compound	space group	functional	average volume per atom [A^3/atom]
La2CuN3	Immm	SevenNet-0 (machine-learned potential)	15.1